Simulation summary

Calculations on a vanadium dopant on a La site in A-type La₂O₃ (charge +1, spin 1/2, about Cs symmetry, nucleus: V with 4 O at 1.77 to 1.86 Å, part of the defect and with the most spin) with DFT-HSE06 (remark: transition-metal guests' couplings missed their lab check; the orbital term is left out, and may be large) yield an axial ⁵¹V hyperfine coupling b (A∥ = a + 2b) of -107 MHz.